Q: What does PBEsol give for cubic VIrSn (F-43m) (remark: doubtful)?
A: The static dielectric constant ε0 is 49.7.

Q: What does PBEsol give for trigonal Ba2ZnH6 (P-3m1) (+2.4% biaxial strain in the (0001) plane, other dimensions held)?
A: The static dielectric constant ε0 is 17.0.